Computed values

| compound | symmetry | system | theory | result |
|---|---|---|---|---|
| MgHg₃Te₄ | P4̄3m | substitutional Ag impurity at the Hg site (Ag_Hg), sublattice concentration 1/12 | DFT-r2SCAN | lattice parameter along the a axis 6.525 Å; average bond length at the dopant site (4 nearest neighbors) 2.770 Å; lattice volume change on a per-atom basis -0.881 % |
| NaP₂SbS₆ | P2₁ | substitutional Ge impurity at the P site (Ge_P) (site 1 of 2), sublattice concentration 1/8 | MACE-MPA-0 (machine-learned potential) | substitution energy E_sub 0.41 eV |